First-principles data

Task: estimate the DFT (PBE) result for the (0001) surface of MgCuO3 (R-3) (9.1 Å film).
Answer: net magnetization 0.2 μB per atom

Task: estimate the DFT (r2SCAN) result for tetragonal Co₂PdNi₂ (I4mm).
Answer: net magnetization 1.1 μB per atom

Q: What does DFT (PBE) give for the (10-10) face of hexagonal FeSe (P6₃/mmc) (t_film = 13.3 Å)?
A: The net magnetization is 1.3 μB per atom.

Task: estimate the LDA (VWN) result for a (001)-oriented slab of Co (≈14 Å thick, Co → Rh substitution at the outermost Co sites).
Answer: net magnetization 1.2 μB per atom

Task: estimate the DFT (PBE) result for a (110) film of Fe3Ni2 (about 8 Å thick ({321} on the underlying cubic axes), with Ru for the outermost Fe).
Answer: net magnetization 1.5 μB per atom

Task: estimate the PBE+U result for thortveitite-type Mn₂P₂O₇.
Answer: net magnetization 0.9 μB per atom

Q: What does DFT (PBE) give for cubic Ni₈Mg₃MnSn₄ (Pm-3m)?
A: The net magnetization is 0.2 μB per atom.

Task: estimate the DFT (PBEsol) result for tetragonal H₄Pb₂CuO₄Br₂ (P4mm).
Answer: net magnetization 0.1 μB per atom

Task: estimate the DFT (r2SCAN) result for the (110) face of L10 NiFe (t_film = 7.0 Å).
Answer: net magnetization 1.8 μB per atom

Task: estimate the DFT (LDA) result for a freestanding sheet of orthorhombic VOBr (Pmmn) (N = 2 layers).
Answer: net magnetization 0.7 μB per atom

Task: estimate the DFT (r2SCAN) result for CoAu (P4/mmm).
Answer: net magnetization 1.0 μB per atom

Task: estimate the DFT (PBEsol) result for WCoIr (Imma).
Answer: net magnetization 0.3 μB per atom

Q: What does DFT (PBEsol) give for the (110) face of cubic BeCoNiGe (F-43m) (t_film = 7.7 Å)?
A: The net magnetization is 0.0 μB per atom.

Q: What does hybrid DFT (HSE06) give for a freestanding sheet of rhombohedral NiClBr (R3m) (N = 2 layers)?
A: The net magnetization is 0.7 μB per atom.

Task: estimate the PBE+D3(BJ) result for a sheet of MgP2TiS6 (C2) (1 layer) (remark: not the ground state; doubtful: the smearing may have much effect on the result).
Answer: net magnetization 0.2 μB per atom

Task: estimate the DFT (r2SCAN) result for the (110) face of orthorhombic La₂Co₃ (Cmce) (t_film = 8.5 Å).
Answer: net magnetization 0.4 μB per atom

Task: estimate the DFT (PBEsol) result for tetragonal CaCo₂As₂ (I4/mmm).
Answer: net magnetization 0.2 μB per atom

Q: What does r2SCAN+rVV10 give for a freestanding sheet of rhombohedral ordered Ge₀.₅Si₀.₅CrTe₃ (R3) (N = 3 layers)?
A: The net magnetization is 0.6 μB per atom.

Task: estimate the DFT (PBEsol) result for rhombohedral LaAlFe₂O₆ (R32).
Answer: net magnetization 0.6 μB per atom

Q: What does DFT (r2SCAN) give for orthorhombic FeNiB (Fmmm)?
A: The net magnetization is 0.8 μB per atom.

Task: estimate the rVV10 result for a freestanding sheet of orthorhombic CrSBr (Pmmn) (layer count 1).
Answer: net magnetization 1.0 μB per atom

Q: What does DFT (PBEsol) give for the (010) face of orthorhombic Fe₂Co (Fmmm) (t_film = 9.9 Å)?
A: The net magnetization is 2.3 μB per atom.

Q: What does PW91 give for the (010) face of orthorhombic CoFe (Cmmm) (t_film = 8.0 Å)?
A: The net magnetization is 2.2 μB per atom.

Q: What does WC give for the (11-20) surface of Fe2SeTe (P-6m2) (6.0 Å film)?
A: The net magnetization is 1.2 μB per atom.